FeRu3Ga12 in Amm2, #38 was studied in HSE06, where its mass per unit volume equals 7.299 g/cc, its average nearest-neighbor distance equals 2.416 angstrom, its unit-cell parameter a equals 6.645 angstrom, its unit-cell parameter b equals 9.035 angstrom, its c equals 9.062 angstrom and its mean separation ⟨d⟩ between iron and its 9 closest neighbors equals 2.478 angstrom.
Within r2SCAN, WMoPt2 in I4/mmm, #139 is found to have a mass per unit volume of 18.28 g/cc, an average nearest-neighbor distance of 2.714 angstrom, a unit-cell parameter a of 3.838 angstrom, a c of 8.263 angstrom and an average distance from the Pt site to its 12 nearest neighbors of 2.784 angstrom.